Simulation summary

| formula | space group | theory | electron effective mass [m₀] |
|---|---|---|---|
| Fr3ThF7 | Cm | r2SCAN meta-GGA | 0.51 |
| Ba2ThBe2As4 | C2/m | r²SCAN+rVV10 | 0.33 |